bare Cu₂O (111) substrate, surface Cu atom (bonded to H and 2 O; 0.6 Å below the adsorbate-free surface's top heavy atom) beside reacted SiH4 (split into SiH3 (on Cu and O) and H (on Cu)), surface coverage 0.81 nm⁻²
functional: r²SCAN ΔSCF on r²SCAN+rVV10 geometries
remark: its lab check passed, but had no case like this; another termination may be more stable; the surface is metastable, as it has a lower form; includes a rearrangement of the slab; other products may be lower; less sure for a transition metal in a compound
core-level Cu 2p3/2 binding-energy shift (relative to the substrate's own line): 0.14 eV
initial-state part of the Cu 2p3/2 shift (relative to the substrate's own line): -0.14 eV
final-state (screening) part of the Cu 2p3/2 shift (relative to the substrate's own line): 0.28 eV